Simulation summary

Formula, System, Functional, Remark, Total cross section for ionization by electron impact at 50 eV [Å²], Total cross section for ionization by electron impact at 70 eV [Å²], Total cross section for ionization by electron impact at 100 eV [Å²], Total cross section for ionization by electron impact at 200 eV [Å²], Total cross section for ionization by electron impact at 500 eV [Å²], Total cross section for ionization by electron impact at 1000 eV [Å²]
gaseous RhCp(CO)(PF3), name: carbonyl(cyclopentadienyl)(trifluorophosphine)rhodium, binary-encounter-Bethe (BEB) theory on G0W0 levels//ωB97X-D3(BJ), not checked against measurements, 24.4, 26.5, 26.5, 22.1, 13.6, 8.38
gaseous Si(OMe)2(OtBu), name: (tert-butoxo)dimethoxosilicon, binary-encounter-Bethe (BEB) theory on G0W0 levels//ωB97X-D3(BJ), not checked against measurements, 24.0, 25.8, 25.4, 20.5, 12.2, 7.40
gaseous Rh(allyl)(CO), name: (allyl)(carbonyl)rhodium, binary-encounter-Bethe (BEB) theory on G0W0 levels//ωB97X-D3(BJ), not checked against measurements, 17.9, 18.9, 18.5, 14.9, 8.93, 5.45
gaseous WH, name: tungsten monohydride, binary-encounter-Bethe (BEB) theory on G0W0 levels//ωB97X-D3(BJ), not checked against measurements, 8.10, 7.97, 7.37, 5.53, 3.13, 1.87